Computed values

zinc-blende CdSe in F-43m, As on Se's site, in the growth that favours it most / r2SCAN+rVV10 with HSE06 band edges / formation energy with the Fermi level at midgap 0.93 eV